First-principles data

Fm-3m LuS(100) on Fm-3m BaSe(100) by r2SCAN+rVV10 with HSE06 band edges (remark: this method failed a lab check: a barrier's change between two metals on one substrate) → electron barrier height 0.105 eV, hole barrier height 2.56 eV
tetragonal Ti5Se4(110) on a monoclinic ZrO2(11-1) substrate by r2SCAN+rVV10 with HSE06 band edges (remark: this method failed a lab check: a barrier's change between two metals on one substrate) → electron barrier height 0.795 eV, hole barrier height 4.41 eV
cubic LaZn(100) on a defect chalcopyrite ZnAl2Te4(100) substrate by r2SCAN+rVV10 with HSE06 band edges (remark: this method failed a lab check: a barrier's change between two metals on one substrate) → electron barrier height 0.798 eV, hole barrier height 1.40 eV
cubic NdSe(100) on a tetragonal CdSiAs2(101) substrate by r2SCAN+rVV10 with HSE06 band edges (remark: this method failed a lab check: a barrier's change between two metals on one substrate; 4f levels left out) → electron barrier height 0.815 eV, hole barrier height 0.639 eV
Ni(111) on olivine-type BeAl2O4(101) by r2SCAN+rVV10 with HSE06 band edges → electron barrier height 4.73 eV
P42/mnm TaO2(100) on R-3 ZnTiO3(0001) by r2SCAN+rVV10 with HSE06 band edges (remark: this method failed a lab check: a barrier's change between two metals on one substrate) → electron barrier height 0.867 eV, hole barrier height 3.89 eV
P-6m2 ZrTe(10-11) on C2/c ZnSiO3(010) by r2SCAN+rVV10 with HSE06 band edges (remark: this method failed a lab check: a barrier's change between two metals on one substrate) → electron barrier height 0.356 eV, hole barrier height 5.19 eV
fcc Rh(100) on a stannite Cu2CdGeTe4(001) substrate by r2SCAN+rVV10 with HSE06 band edges (remark: this method failed a lab check: a barrier's change between two metals on one substrate) → electron barrier height 0.373 eV, hole barrier height 0.152 eV
ML MoSe2 contacted by TaC(100) by r2SCAN+rVV10 with HSE06 band edges (remark: this method failed a lab check: a barrier's change between two contacts, against spectra) → electron barrier height 0.309 eV, hole barrier height 1.50 eV
ML WSe2 contacted by Zr(10-10) by r2SCAN+rVV10 with HSE06 band edges (remark: the sheet didn't stay whole; this method failed a lab check: a barrier's change between two contacts, against spectra) → electron barrier height 0.793 eV, hole barrier height 0.956 eV
Fm-3m Cu(100) on P4/nmm LaSF(001) by r2SCAN+rVV10 with HSE06 band edges (remark: this method failed a lab check: a barrier's change between two metals on one substrate) → electron barrier height -0.157 eV, hole barrier height 2.51 eV
Fm-3m LaBi(100) on I-42d SiO2(001) by r2SCAN+rVV10 with HSE06 band edges (remark: this method failed a lab check: a barrier's change between two metals on one substrate) → electron barrier height 2.86 eV, hole barrier height 4.97 eV
face-centered cubic Ag(111) on an orthorhombic Ag3PS4(010) substrate by r2SCAN+rVV10 with HSE06 band edges (remark: this method failed a lab check: a barrier's change between two metals on one substrate) → electron barrier height 1.11 eV, hole barrier height 1.18 eV
orthorhombic YGe(111) on a cubic Si(110) substrate by r2SCAN+rVV10 with HSE06 band edges (remark: this method failed a lab check: a barrier's change between two metals on one substrate) → electron barrier height 0.749 eV, hole barrier height 0.366 eV
fcc Cu(111) on a tetragonal AlGaAs2(100) [zincblende (110)] substrate, coincidence cell 3 by r2SCAN+rVV10 with HSE06 band edges (remark: this method failed a lab check: a barrier's change between two metals on one substrate) → electron barrier height 0.942 eV, hole barrier height 0.808 eV
Fm-3m Pt(111) on Pnma ThS2(001) by r2SCAN+rVV10 with HSE06 band edges (remark: this method failed a lab check: a barrier's change between two metals on one substrate) → electron barrier height 0.675 eV, hole barrier height 0.973 eV
TiAl(101) on matlockite-type LaOBr(001) by r2SCAN+rVV10 with HSE06 band edges → electron barrier height 1.26 eV
cubic LaSe(100) on a rhombohedral AlF3(01-12) substrate by r2SCAN+rVV10 with HSE06 band edges (remark: this method failed a lab check: a barrier's change between two metals on one substrate) → electron barrier height 2.27 eV, hole barrier height 8.47 eV
ML MoS2 contacted by IrO2(110) by r2SCAN+rVV10 with HSE06 band edges (remark: this method failed a lab check: a barrier's change between two contacts, against spectra) → electron barrier height 1.08 eV, hole barrier height 0.997 eV
ML Sb2Te3 contacted by Mg(0001) by r2SCAN+rVV10 with HSE06 band edges (remark: this method failed a lab check: a barrier's change between two contacts, against spectra) → electron barrier height -0.417 eV, hole barrier height 1.15 eV
CdS(10-10) covered by NiGe by r2SCAN with HSE06 band edges (remark: this method failed a lab check: a barrier's change between two contacts on one III–V crystal; this method failed a lab check: a barrier's change between two nitrides or other such compounds on Si or Ge) → electron barrier height 0.377 eV, hole barrier height 1.79 eV
ML GeS contacted by RhTe2 by r2SCAN+rVV10 with HSE06 band edges (remark: this method failed a lab check: a barrier's change between two contacts, against spectra) → electron barrier height 1.71 eV, hole barrier height 0.688 eV
SiGe(100) covered by Sb by r2SCAN with HSE06 band edges (remark: this method failed a lab check: a barrier's change between two nitrides or other such compounds on Si or Ge) → electron barrier height 0.538 eV, hole barrier height 0.497 eV
D88 Ti5Si3(10-10) on a tetragonal Ba2OTe(001) substrate by r2SCAN+rVV10 with HSE06 band edges (remark: this method failed a lab check: a barrier's change between two metals on one substrate) → electron barrier height -0.103 eV, hole barrier height 2.52 eV